Relaxed structures from a DFT study of interstitial H near the interface of Si3N4 on the polar faces of Al0.25Ga0.75N

They can include metastable forms and reference structures, such as a clean host or a free molecule. Learned potentials proposed many of the starting structures, and made any amorphous part.

A periodic cell (Al20Ga55H22N146Si50, charge -1), relaxed in r2SCAN:
293
Lattice="11.4786 0 0 -0.4415 11.4701 0 -0.3003 -0.2072 23.7841" pbc="T T T"
H 7.247 10.333 0.009
N 10.209 1.207 0.469
N 0.055 6.624 0.532
N 9.184 4.418 0.668
N 7.002 1.986 0.781
N 3.843 2.718 0.824
N 0.759 3.518 0.832
N 6.097 5.032 0.759
N 2.137 8.902 0.828
N 10.576 9.682 0.804
N 4.33 11.09 0.781
N 1.648 0.419 0.948
N 3.109 5.806 0.943
N 8.311 7.375 0.898
N 5.251 8.046 0.896
N 7.476 10.428 0.991
Ga 8.759 2.503 1.22
Al 0.411 1.679 1.345
Ga 10.151 7.858 1.302
Al 9.26 10.969 1.285
Ga 6.553 0.285 1.424
Ga 3.373 0.898 1.423
Ga 5.696 3.194 1.382
Ga 2.584 4.096 1.441
Ga 10.962 4.875 1.383
Ga 7.844 5.577 1.428
Al 4.772 6.272 1.436
Ga 1.797 7.051 1.356
Al 0.848 10.188 1.396
Ga 6.997 8.638 1.521
Ga 3.911 9.337 1.478
N 8.795 2.517 3.24
N 9.231 10.937 3.213
N 0.361 1.755 3.263
N 5.665 3.323 3.345
N 10.969 4.846 3.3
N 10.105 7.842 3.272
N 0.865 10.075 3.311
N 6.533 0.209 3.369
N 3.496 0.956 3.374
N 2.579 4.056 3.393
N 7.828 5.549 3.354
N 4.828 6.332 3.36
N 1.739 7.114 3.359
N 6.951 8.615 3.433
N 3.9 9.322 3.407
Ga 1.687 0.444 3.903
Ga 10.099 1.241 3.925
Ga 7.002 2.018 3.918
Ga 9.206 4.287 3.935
Al 3.043 5.83 3.907
Ga 10.549 9.648 3.91
Ga 3.905 2.755 3.975
Ga 0.807 3.518 3.952
Al 6.09 5.059 3.959
Ga -0.031 6.611 3.974
Ga 8.336 7.345 3.958
Al 5.219 8.081 3.998
Al 2.139 8.856 3.982
Ga 7.462 10.434 3.954
Ga 4.347 11.145 4.022
N 6.102 5.043 5.845
N 2.995 5.843 5.836
N 1.691 0.458 5.88
N 10.094 1.224 5.881
N 6.984 1.957 5.89
N 3.892 2.749 5.918
N 0.772 3.542 5.909
N 9.25 4.299 5.888
N -0.034 6.558 5.928
N 8.333 7.36 5.897
N 5.188 8.13 5.879
N 2.161 8.851 5.885
N 10.533 9.65 5.865
N 7.42 10.454 5.908
N 4.366 11.128 5.974
Al 6.544 0.211 6.519
Ga 0.381 1.735 6.547
Ga 8.759 2.497 6.499
Ga 5.665 3.258 6.521
Ga 2.566 4.051 6.512
Al 10.98 4.801 6.508
Ga 7.869 5.557 6.482
Ga 4.769 6.319 6.505
Al 1.717 7.095 6.481
Ga 10.11 7.873 6.519
Ga 6.973 8.643 6.492
Al 3.888 9.365 6.514
Ga 0.827 10.143 6.539
Ga 9.209 10.913 6.532
Ga 3.449 0.962 6.553
N 6.527 0.211 8.421
N 8.749 2.496 8.44
N 10.985 4.788 8.402
N 7.816 5.55 8.416
N 1.718 7.096 8.371
N 6.933 8.623 8.436
N 3.909 9.326 8.403
N 3.412 0.997 8.516
N 0.409 1.696 8.518
N 5.62 3.28 8.477
N 2.603 4.004 8.473
N 4.817 6.313 8.463
N 10.097 7.909 8.461
N 0.836 10.188 8.512
N 9.204 10.909 8.482
Ga 9.191 4.308 9.011
Al 6.095 5.029 9.039
Ga -0.048 6.601 9.018
Ga 8.304 7.357 9.002
Al 5.208 8.088 9.022
Ga 10.078 1.23 9.103
Ga 6.969 1.994 9.08
Al 3.888 2.753 9.096
Ga 0.833 3.513 9.124
Ga 3.01 5.813 9.085
Ga 2.141 8.857 9.114
Ga 7.419 10.405 9.078
Ga 4.299 11.13 9.059
Al 1.707 0.447 9.166
Ga 10.55 9.69 9.19
N 9.181 4.306 10.927
N 6.109 4.995 10.929
N -0.032 6.639 10.938
N 8.324 7.377 10.906
N 5.187 8.084 10.905
N 10.052 1.288 11.044
N 7.021 1.974 11.046
N 3.888 2.758 10.993
N 2.949 5.838 11.03
N 7.416 10.406 11.036
N 4.247 11.043 10.997
N 1.669 0.445 11.088
N 0.805 3.49 11.119
N 2.159 8.806 11.081
N 10.541 9.75 11.206
Ga 10.951 4.861 11.515
Ga 6.45 0.161 11.586
Al 0.336 1.702 11.648
Al 8.767 2.575 11.56
Ga 5.654 3.223 11.627
Ga 7.845 5.611 11.56
Ga 4.768 6.268 11.555
Ga 10.078 7.894 11.597
Ga 6.961 8.59 11.553
Al 3.907 9.264 11.61
Ga 3.457 0.962 11.708
Al 1.653 7.068 11.678
Ga 2.591 4.053 11.782
Ga 9.113 11.019 11.768
Ga 0.922 10.112 11.899
H 0.211 1.511 13.222
H 3.687 1.108 13.281
N 6.082 0.003 13.415
N 8.898 2.944 13.359
N 10.767 5.19 13.431
N 4.984 6.109 13.45
N 6.941 8.271 13.431
N 8.041 5.752 13.466
N 1.369 7.144 13.542
N 9.954 7.8 13.482
N 4.018 8.694 13.555
N 5.565 3.135 13.715
N 2.947 4.265 13.651
N 9.011 -0.018 13.795
N 1.516 9.821 13.845
H 6.54 3.382 13.926
H -0.042 4.527 13.86
Si 9.12 4.559 13.917
Si 8.352 7.393 13.986
Si 5.45 7.623 14.043
H 4.222 9.624 13.959
Si -0.243 6.832 14.107
Si 4.547 4.65 14.209
H 0.44 2.655 14.291
Si 2.338 8.345 14.335
H 9.314 10.973 14.373
Si 5.596 1.332 14.454
Si 8.82 1.721 14.541
Si 6.945 11.172 14.483
N 0.543 3.403 14.988
N 7.248 1.377 15.137
Si 2.166 3.895 15.118
Si 0.837 10.585 15.162
N 1.51 0.795 15.369
N 9.185 4.33 15.585
N 10.632 10.654 15.578
N 10.079 1.859 15.706
N 3.362 2.727 15.703
N 8.397 7.788 15.683
N 4.652 0.455 15.77
N -0.409 6.778 15.845
N 5.637 7.671 15.752
N 6.571 10.167 15.784
N 4.708 4.824 15.94
Si 10.601 3.466 16.012
N 2.764 8.07 16.024
Si -0.138 0.814 16.116
Si 3.001 1.163 16.137
H 9.03 5.13 16.185
N 1.953 5.254 16.238
Si 7.01 8.572 16.292
Si 9.76 7.592 16.713
Si 4.535 3.33 16.834
Si 4.325 7.95 16.754
N 1.246 10.042 16.806
Si 5.264 10.857 16.794
H 6.429 2.059 16.922
Si 0.495 5.764 16.986
Si 3.443 5.39 17.054
Si -0.404 10.233 17.3
N 4.216 9.585 17.416
N 11.07 4.211 17.452
Si 2.465 9.191 17.52
N 5.7 2.355 17.578
H 6.803 6.077 17.723
N 10.131 8.916 17.698
N -0.195 0.467 17.813
N 2.608 1.34 17.795
N 9.405 6.415 17.917
N 6.88 0.112 18.037
N 3.497 3.996 18.05
N 4.042 6.707 17.951
N 7.072 8.772 18
H 2.045 0.605 18.196
N 0.631 6.772 18.412
H 8.676 2.199 18.627
Si 7.944 6.018 18.652
Si 7.438 10.356 18.731
Si 2.668 2.726 18.789
Si 10.057 3.921 18.896
H 0.029 10.151 18.881
Si 5.942 1.269 19.009
N 9.608 2.257 19.024
N 8.348 4.452 19.198
Si 10.584 6.555 19.183
Si 10.359 0.742 19.26
N 2.06 8.869 19.287
N 9.037 10.701 19.379
Si 10.311 9.385 19.501
Si 6.527 8.139 19.57
Si 4.276 6.289 19.672
N 5.001 -0.059 19.821
N 1.294 3.021 19.816
Si 1.602 7.257 19.822
N 10.944 5.012 19.908
N 3.798 2.307 19.993
N 5.43 4.915 20.019
N 2.577 5.845 20.115
N 7.553 6.901 20.106
N 9.985 7.83 20.138
N 4.918 7.932 20.128
N 6.401 2.49 20.223
N 6.681 9.764 20.172
Si 7.109 4.063 20.289
N 2.145 0.292 20.369
Si 1.125 4.651 20.456
Si 3.776 0.737 20.642
Si 4.894 3.376 20.601
Si 1.709 10.043 20.621
Si 4.821 9.75 20.671
Si 1.135 1.583 20.901
N 10.996 0.96 20.985
N 0.032 9.766 21.026
Si 8.775 7.431 21.293
N 0.747 7.312 21.433
H 0.271 8.25 21.471
H -0.313 10.608 21.475
N 3.199 9.877 21.591
Si 7.316 10.109 21.762
N 8.388 0.306 22.005
N 7.354 4.334 22.031
N 0.784 4.803 22.175
N 9.573 6.045 22.201
N 8.259 8.769 22.184
N 4.09 0.946 22.326
Si 9.825 1.273 22.341
N 4.516 3.654 22.264
N 5.59 10.171 22.27
H 7.582 0.838 22.352
N 1.677 2.282 22.394
N 10.111 3.047 22.379
H 5.474 6.152 22.393
Si -0.137 6.227 22.482
Si 8.97 4.427 22.67
Si 5.771 4.76 22.785
Si 4.102 10.844 22.816
Si 3.431 2.414 22.883
Si 0.378 3.336 22.888
H 1.906 8.678 23.59
H 10.249 9.45 23.561
H 7.957 7.329 23.669
H 4.977 7.895 23.659

A periodic cell (Al20Ga55H22N146Si50, charge -1), relaxed in r2SCAN:
293
Lattice="11.4786 0 0 -0.4415 11.4701 0 -0.3003 -0.2072 23.7841" pbc="T T T"
H 7.284 10.255 0.015
N 10.184 1.18 0.474
N 9.136 4.351 0.707
N 4.282 11.043 0.747
N 6.962 1.944 0.786
N 3.823 2.694 0.833
N 6.072 5.004 0.778
N -0.058 6.481 0.81
N 0.735 3.49 0.851
N 5.221 8.013 0.922
N 10.534 9.644 0.911
N 1.614 0.374 0.961
N 3.067 5.776 0.998
N 8.288 7.345 0.961
N 2.073 8.844 0.971
N 7.451 10.391 1.002
Ga 8.711 2.454 1.247
Al 9.238 10.934 1.319
Ga 6.502 0.232 1.404
Ga 3.341 0.853 1.421
Al 0.397 1.645 1.351
Ga 5.671 3.161 1.403
Ga 1.774 7.056 1.446
Ga 10.119 7.832 1.44
Al 0.853 10.118 1.444
Ga 2.557 4.067 1.48
Ga 10.905 4.765 1.507
Ga 7.818 5.544 1.468
Al 4.734 6.249 1.464
Ga 6.954 8.604 1.55
Ga 3.806 9.277 1.462
N 9.198 10.92 3.246
N 0.337 1.733 3.276
N 8.764 2.484 3.262
N 6.506 0.18 3.361
N 3.477 0.929 3.377
N 5.646 3.297 3.363
N 2.557 4.017 3.429
N 10.931 4.781 3.402
N 7.807 5.519 3.392
N 4.809 6.303 3.389
N 10.075 7.819 3.38
N 3.898 9.301 3.436
N 0.823 10.077 3.384
N 1.712 7.058 3.461
N 6.931 8.589 3.462
Ga 1.667 0.425 3.918
Ga 10.079 1.218 3.943
Ga 6.975 1.98 3.924
Al 3.026 5.794 3.942
Ga 3.889 2.719 3.987
Ga 0.791 3.476 3.999
Ga 9.166 4.246 3.987
Al 6.067 5.032 3.981
Ga -0.055 6.567 4.026
Ga 8.303 7.319 4.002
Al 5.194 8.062 4.014
Al 2.122 8.835 3.964
Ga 10.524 9.64 3.955
Ga 7.432 10.413 3.964
Ga 4.326 11.109 4.022
N 1.684 0.451 5.901
N 10.085 1.212 5.901
N 6.974 1.936 5.902
N 3.888 2.728 5.934
N 0.766 3.519 5.95
N 9.23 4.276 5.932
N 6.094 5.02 5.867
N 2.995 5.813 5.87
N 8.313 7.339 5.937
N 5.18 8.107 5.901
N 2.153 8.837 5.896
N 10.516 9.639 5.908
N 7.406 10.439 5.923
N -0.051 6.533 5.978
N 4.358 11.114 5.985
Al 6.532 0.195 6.525
Ga 8.745 2.474 6.517
Ga 5.659 3.237 6.53
Ga 2.564 4.027 6.528
Al 10.969 4.778 6.532
Ga 7.855 5.538 6.506
Ga 4.765 6.3 6.517
Al 1.712 7.079 6.474
Ga 10.098 7.857 6.533
Ga 6.96 8.63 6.502
Al 3.878 9.349 6.507
Ga 0.825 10.128 6.533
Ga 9.194 10.902 6.542
Ga 3.444 0.944 6.557
Ga 0.374 1.715 6.564
N 6.529 0.207 8.432
N 10.984 4.774 8.428
N 7.817 5.542 8.44
N 1.723 7.085 8.371
N 6.939 8.62 8.447
N 3.918 9.32 8.403
N 3.417 0.991 8.524
N 0.41 1.687 8.535
N 8.748 2.489 8.459
N 5.626 3.273 8.491
N 2.608 3.992 8.49
N 4.825 6.304 8.477
N 10.098 7.901 8.476
N 0.842 10.184 8.515
N 9.202 10.909 8.494
Ga 9.19 4.301 9.022
Al 6.099 5.022 9.047
Ga -0.042 6.594 9.007
Ga 8.306 7.351 9.002
Al 5.216 8.082 9.014
Ga 10.081 1.226 9.105
Ga 6.974 1.987 9.087
Al 3.896 2.743 9.095
Ga 0.838 3.503 9.126
Ga 3.017 5.806 9.074
Ga 2.149 8.848 9.088
Ga 7.421 10.401 9.075
Ga 4.303 11.124 9.051
Al 1.714 0.443 9.159
Ga 10.555 9.688 9.168
N 9.19 4.313 10.943
N 6.126 4.998 10.941
N -0.016 6.642 10.93
N 8.338 7.378 10.909
N 5.213 8.085 10.9
N 10.068 1.297 11.047
N 3.906 2.757 10.992
N 2.966 5.84 11.021
N 7.431 10.412 11.037
N 4.263 11.048 10.995
N 1.688 0.456 11.084
N 7.04 1.979 11.058
N 0.819 3.491 11.126
N 2.183 8.805 11.055
N 10.558 9.758 11.186
Ga 10.967 4.865 11.5
Ga 4.781 6.276 11.539
Ga 6.984 8.597 11.541
Ga 6.464 0.167 11.574
Al 0.351 1.705 11.642
Al 8.786 2.58 11.567
Ga 5.669 3.227 11.619
Ga 7.858 5.621 11.57
Al 1.673 7.074 11.645
Ga 10.096 7.904 11.563
Al 3.93 9.268 11.578
Ga 3.477 0.965 11.701
Ga 9.134 11.026 11.739
Ga 2.609 4.055 11.756
Ga 0.944 10.116 11.833
H 0.219 1.507 13.218
H 3.731 1.129 13.277
N 6.101 0.023 13.407
N 8.951 2.961 13.37
N 10.795 5.215 13.419
N 5.011 6.129 13.437
N 6.991 8.298 13.429
N 8.078 5.784 13.486
N 1.401 7.177 13.513
N 9.992 7.838 13.453
N 4.073 8.714 13.521
N 2.974 4.277 13.62
N 5.59 3.157 13.71
N 9.038 0.017 13.775
H -0.012 4.555 13.846
N 1.581 9.862 13.762
H 6.564 3.406 13.919
Si 9.156 4.582 13.916
H 4.278 9.65 13.911
Si 8.405 7.431 13.983
Si 5.503 7.636 14.021
Si -0.213 6.86 14.058
Si 4.57 4.67 14.19
H 0.438 2.671 14.261
Si 2.394 8.375 14.269
H 9.335 10.993 14.334
Si 5.615 1.363 14.43
Si 8.851 1.738 14.546
Si 6.977 11.204 14.451
N 0.554 3.412 14.967
Si 0.896 10.658 15.039
N 7.273 1.401 15.121
Si 2.187 3.902 15.073
N 1.53 0.856 15.333
N 10.677 10.678 15.497
N 9.21 4.335 15.585
N 3.388 2.764 15.682
N 5.722 7.67 15.731
N 8.489 7.872 15.691
N 4.678 0.503 15.757
N 10.1 1.852 15.752
N -0.394 6.787 15.791
N 6.64 10.203 15.76
N 4.73 4.861 15.921
Si 10.622 3.469 16.007
N 2.84 8.103 15.951
Si -0.09 0.833 16.116
Si 3.023 1.212 16.13
H 9.051 5.13 16.189
N 1.979 5.273 16.162
Si 7.067 8.612 16.275
Si 9.837 7.595 16.716
Si 4.399 7.956 16.709
N 1.313 10.09 16.655
Si 5.331 10.913 16.74
Si 4.549 3.373 16.821
H 6.449 2.118 16.903
Si 0.512 5.743 16.887
Si 3.45 5.42 17.011
Si -0.331 10.22 17.113
Si 2.585 9.288 17.319
N 4.314 9.623 17.295
N -0.372 4.222 17.435
N 5.716 2.403 17.559
H 6.888 6.06 17.698
N -0.121 0.331 17.833
N 2.567 1.421 17.77
N 10.353 8.925 17.765
N 9.466 6.465 17.937
N 4.034 6.74 17.921
N 6.901 0.161 18.005
N 3.499 4.046 18.025
N 7.128 8.799 17.985
H 2.021 0.683 18.188
N 0.67 6.756 18.249
H 8.812 2.196 18.529
Si 8.005 6.017 18.659
Si 7.413 10.393 18.715
Si 2.672 2.795 18.797
Si 10.141 3.933 18.917
Si 5.942 1.309 18.982
N 9.722 2.244 18.981
N 2.216 8.971 18.998
N 8.42 4.455 19.221
Si 10.686 6.58 19.182
Si 10.408 0.7 19.274
N 9.024 10.681 19.34
Si 1.771 7.338 19.416
Si 10.162 9.3 19.478
Si 6.557 8.156 19.556
Si 4.327 6.297 19.658
N 5.002 -0.024 19.765
N 3.843 2.333 19.944
N 1.328 3.119 19.864
N 11.01 5.068 19.911
N 5.465 4.924 20
N 2.613 5.936 20.086
N 7.569 6.906 20.089
N 4.947 7.941 20.078
N 6.669 9.792 20.146
N 6.431 2.498 20.207
N 10.009 7.772 20.204
N 2.156 0.366 20.337
Si 7.148 4.061 20.293
Si 1.766 10.088 20.33
N 0.041 9.906 20.363
Si 1.159 4.779 20.538
H 0.879 7.555 20.542
Si 3.793 0.769 20.622
Si 4.923 3.391 20.599
Si 4.811 9.77 20.613
Si 1.148 1.647 20.912
H -0.308 10.696 20.922
N 11.02 0.95 20.998
Si 8.746 7.395 21.338
N 3.162 9.893 21.432
H -0.041 8.413 21.719
Si 7.274 10.119 21.759
N 8.38 0.309 21.988
N 7.336 4.298 22.042
N 8.218 8.775 22.15
N 5.533 10.169 22.224
N 4.062 0.944 22.309
H 7.574 0.858 22.312
N 4.513 3.652 22.253
N 0.717 4.977 22.251
N 9.475 6.016 22.294
Si 9.826 1.263 22.379
N 1.675 2.371 22.395
N 10.118 3.053 22.38
H 5.485 6.133 22.403
N 0.117 7.893 22.565
Si 8.93 4.381 22.721
Si 5.765 4.742 22.812
Si -0.344 6.302 22.828
Si 4.032 10.812 22.782
Si 3.425 2.418 22.897
Si 0.371 3.426 22.911
H 0.91 8.249 23.114
H 7.971 7.272 23.732
H 4.944 7.852 23.685
H 10.281 9.32 23.677

A periodic cell (Al20Ga55H22N146Si50, charge -1), relaxed in r2SCAN:
293
Lattice="11.4786 0 0 -0.4415 11.4701 0 -0.3003 -0.2072 23.7841" pbc="T T T"
H 7.238 10.356 0.023
N 10.188 1.218 0.475
N 0.021 6.639 0.554
N 9.156 4.421 0.687
N 6.982 1.998 0.784
N 3.817 2.739 0.843
N 0.733 3.54 0.845
N 6.074 5.046 0.758
N 2.117 8.915 0.835
N 10.554 9.695 0.809
N 4.306 11.115 0.814
N 1.629 0.433 0.938
N 3.087 5.824 0.942
N 8.289 7.387 0.915
N 5.23 8.063 0.901
N 7.458 10.444 1.005
Ga 8.734 2.513 1.24
Al 0.394 1.693 1.348
Ga 10.125 7.872 1.325
Al 9.241 10.984 1.3
Ga 6.534 0.302 1.44
Ga 3.348 0.919 1.442
Ga 5.679 3.209 1.389
Ga 10.931 4.886 1.404
Ga 7.817 5.588 1.437
Al 4.751 6.287 1.438
Ga 1.776 7.066 1.366
Al 0.831 10.203 1.402
Ga 2.562 4.117 1.454
Ga 6.975 8.652 1.53
Ga 3.891 9.352 1.49
N 8.783 2.524 3.248
N 9.222 10.948 3.22
N 0.35 1.764 3.264
N 5.654 3.332 3.348
N 10.953 4.854 3.313
N 10.094 7.853 3.283
N 0.854 10.087 3.312
N 6.524 0.22 3.379
N 3.481 0.968 3.384
N 2.566 4.068 3.399
N 7.815 5.557 3.359
N 4.816 6.34 3.36
N 1.725 7.124 3.363
N 6.94 8.625 3.438
N 3.889 9.332 3.415
Ga 1.674 0.455 3.915
Ga 10.09 1.25 3.936
Ga 6.992 2.028 3.931
Ga 9.191 4.295 3.946
Al 3.033 5.84 3.913
Ga 10.539 9.66 3.919
Ga 3.895 2.767 3.982
Ga 0.795 3.526 3.96
Al 6.079 5.066 3.963
Ga -0.042 6.619 3.984
Ga 8.323 7.352 3.964
Al 5.21 8.088 4.002
Al 2.129 8.866 3.986
Ga 7.453 10.444 3.961
Ga 4.337 11.156 4.028
N 6.104 5.044 5.844
N 2.993 5.847 5.834
N 1.687 0.465 5.882
N 10.093 1.23 5.887
N 6.985 1.964 5.896
N 3.892 2.756 5.92
N 0.77 3.545 5.91
N 9.245 4.302 5.891
N -0.038 6.561 5.931
N 8.331 7.361 5.896
N 5.189 8.133 5.878
N 2.158 8.857 5.884
N 10.53 9.656 5.866
N 7.422 10.46 5.909
N 4.366 11.136 5.975
Al 6.547 0.217 6.522
Ga 8.759 2.502 6.512
Ga 5.665 3.263 6.53
Ga 2.564 4.053 6.515
Al 10.976 4.801 6.512
Ga 7.869 5.56 6.49
Ga 4.771 6.319 6.5
Al 1.716 7.097 6.478
Ga 10.106 7.879 6.52
Ga 6.978 8.647 6.49
Al 3.89 9.37 6.508
Ga 0.824 10.149 6.539
Ga 9.209 10.919 6.541
Ga 3.448 0.969 6.555
Ga 0.38 1.741 6.556
N 6.544 0.214 8.42
N 8.759 2.498 8.45
N 10.986 4.778 8.4
N 7.827 5.549 8.421
N 4.83 6.305 8.447
N 1.723 7.089 8.361
N 6.954 8.624 8.424
N 3.926 9.328 8.39
N 3.419 1 8.511
N 0.416 1.697 8.522
N 5.63 3.279 8.482
N 2.608 4 8.47
N 10.101 7.911 8.454
N 0.841 10.19 8.501
N 9.214 10.91 8.488
Ga 9.197 4.308 9.033
Al 6.109 5.027 9.045
Ga -0.051 6.593 8.997
Ga 8.314 7.355 9.014
Al 5.232 8.081 8.993
Ga 4.315 11.137 9.046
Ga 10.088 1.23 9.112
Ga 6.982 1.994 9.091
Al 3.896 2.754 9.1
Ga 0.84 3.514 9.133
Ga 3.025 5.808 9.071
Ga 2.151 8.857 9.084
Ga 7.429 10.402 9.084
Al 1.717 0.446 9.164
Ga 10.562 9.686 9.192
N 6.134 4.989 10.931
N -0.043 6.621 10.903
N 8.343 7.367 10.917
N 5.235 8.067 10.855
N 3.902 2.759 10.995
N 9.192 4.301 10.952
N 2.972 5.831 11.008
N 2.185 8.799 11.031
N 7.434 10.4 11.041
N 4.277 11.055 10.975
N 1.687 0.438 11.078
N 10.073 1.281 11.053
N 7.045 1.975 11.055
N 0.819 3.486 11.128
N 10.567 9.739 11.205
Ga 10.964 4.858 11.531
Ga 4.792 6.277 11.542
Al 3.954 9.259 11.528
Ga 6.47 0.162 11.59
Al 8.791 2.566 11.583
Ga 5.67 3.222 11.629
Ga 7.857 5.612 11.599
Al 1.648 7.056 11.596
Ga 10.097 7.885 11.604
Ga 6.981 8.58 11.57
Ga 3.474 0.956 11.703
Al 0.361 1.691 11.652
Ga 2.606 4.059 11.786
Ga 9.137 11.006 11.759
Ga 0.965 10.095 11.889
H 0.249 1.485 13.228
H 3.671 1.093 13.27
N 6.119 0.042 13.423
N 8.967 2.92 13.387
N 5.038 6.115 13.423
N 1.34 7.131 13.417
N 6.984 8.274 13.449
N 4.12 8.741 13.38
N 10.793 5.183 13.458
N 8.081 5.75 13.515
N 9.98 7.8 13.491
N 5.585 3.141 13.715
N 2.953 4.281 13.658
N 9.04 -0.03 13.814
H 4.248 9.663 13.823
N 1.619 9.773 13.8
H 6.554 3.41 13.929
H -0.008 4.521 13.871
Si 9.158 4.543 13.944
Si 8.386 7.41 14.022
Si -0.208 6.839 14.101
Si 5.457 7.643 14.057
Si 4.559 4.68 14.193
Si 2.466 8.227 14.157
H 0.458 2.615 14.299
H 9.332 10.93 14.355
Si 5.648 1.364 14.467
Si 6.966 11.177 14.496
Si 8.873 1.701 14.576
N 0.566 3.355 15.005
Si 2.177 3.891 15.128
N 7.294 1.387 15.164
Si 0.989 10.502 15.151
N 1.571 0.729 15.384
N 3.092 7.601 15.529
N 9.22 4.274 15.61
N 10.742 10.566 15.557
N 3.37 2.728 15.708
N 8.48 7.879 15.728
N 4.679 0.476 15.768
N 10.14 1.787 15.772
N 5.71 7.685 15.763
N 6.591 10.188 15.807
N 4.727 4.816 15.914
N -0.367 6.803 15.877
Si 10.644 3.422 16.041
Si -0.056 0.738 16.124
Si 3.041 1.166 16.148
H 9.056 5.064 16.221
N 1.929 5.198 16.288
Si 7.032 8.59 16.311
Si 4.264 7.907 16.654
Si 4.538 3.35 16.834
Si 9.817 7.597 16.765
N 1.359 9.928 16.804
Si 5.243 10.845 16.773
H 6.418 2.053 16.95
Si 3.472 5.43 16.997
Si 0.506 5.761 17.03
Si -0.299 10.147 17.183
N 4.176 9.556 17.338
N 11.065 4.212 17.479
H 2.414 7.826 17.515
N 5.689 2.369 17.595
H 6.801 6.053 17.684
N 2.599 1.352 17.8
Si 2.511 9.214 17.809
N -0.108 0.281 17.875
N 9.388 6.437 17.949
N 4.183 6.649 17.927
N 10.313 8.915 17.852
N 3.506 4.024 18.045
N 7.079 8.782 18.028
N 6.805 0.109 18.055
H 2.01 0.633 18.195
H 8.756 2.127 18.431
N 0.59 6.756 18.5
Si 7.909 6.002 18.647
Si 2.677 2.757 18.776
Si 7.351 10.368 18.753
N 9.635 2.202 18.939
Si 10.04 3.892 18.9
Si 5.875 1.277 19.024
N 8.334 4.433 19.199
Si 10.542 6.514 19.242
Si 10.361 0.689 19.256
N 8.961 10.69 19.376
N 2.025 8.955 19.473
Si 4.26 6.286 19.637
Si 6.468 8.142 19.572
Si 10.096 9.315 19.556
N 4.928 -0.085 19.842
N 1.308 3.053 19.825
N 10.896 4.972 19.948
Si 1.569 7.306 19.877
N 3.807 2.301 19.974
N 5.417 4.907 20.038
N 7.471 6.876 20.104
N 4.856 7.95 20.14
N 6.38 2.474 20.249
N 2.55 5.896 20.15
N 9.884 7.772 20.196
N 6.617 9.765 20.196
Si 7.087 4.047 20.292
N 2.105 0.342 20.438
Si 1.108 4.678 20.464
Si 4.877 3.379 20.619
Si 3.747 0.756 20.678
Si 4.751 9.741 20.71
N -0.129 9.92 20.653
Si 1.627 10.115 20.678
Si 1.104 1.644 20.917
N 10.959 0.996 20.989
H -0.516 10.761 21.092
Si 8.665 7.382 21.329
H 0.122 8.248 21.444
N 0.669 7.384 21.483
N 3.107 9.911 21.686
Si 7.249 10.106 21.783
N 8.356 0.297 22.024
N 7.328 4.328 22.038
N 0.752 4.848 22.188
N 9.516 6.04 22.236
N 8.186 8.754 22.194
N 4.478 3.678 22.271
N 5.528 10.177 22.298
H 7.551 0.839 22.362
N 4.075 0.983 22.352
Si 9.789 1.284 22.365
N 1.647 2.327 22.411
N 10.085 3.059 22.393
H 5.463 6.172 22.394
Si -0.196 6.249 22.521
Si 8.932 4.418 22.694
Si 5.746 4.776 22.782
Si 3.404 2.444 22.906
Si 0.35 3.376 22.905
Si 4.053 10.873 22.857
H 1.905 8.69 23.598
H 10.203 9.461 23.568
H 7.935 7.344 23.688
H 4.956 7.918 23.664
